NbS2, sheet by rVV10 → electronic DOS in a window of about ±0.2 eV centered on the Fermi energy 0.653 states/eV per atom
TaS₂, sheet, bilayer, 180° twist, S on top of Ta by LDA → electronic DOS in a window of about ±0.2 eV centered on the Fermi energy 0.739 states/eV per atom, interlayer binding energy of the bilayer 0.329 J m-2
HfSTe, sheet, two layers, turned 180°, Te over Te by LDA (VWN) → electronic DOS in a window of about ±0.2 eV centered on the Fermi energy 0.248 states/eV per atom